Computed values

| Formula | Space group | System | Theory | Result |
|---|---|---|---|---|
| ScNbSi | Fmmm | Al substituting for Si, 8.33% Al | AM05 | near-Fermi-level density of states (DOS, window half-width ≈ 0.4 eV) 0.674 states/eV per atom |
| PdAuSn8 | C222, no. 21 | - | PET-OMAD-S (machine-learned potential) | mean atomic volume 24.1 Å³/atom |